{"formula": "NiPt", "sg": "Pmmm", "xc": "r2SCAN", "plasma frequency [eV]": 5.20, "rms Fermi velocity [×10⁵ m/s]": 3.50, "resistivity times mean free path [×10⁻¹⁶ Ω m²]": 8.06, "lowest plasma frequency [eV]": 4.81, "highest plasma frequency [eV]": 5.59, "resistivity times mean free path along best axis [×10⁻¹⁶ Ω m²]": 7.23}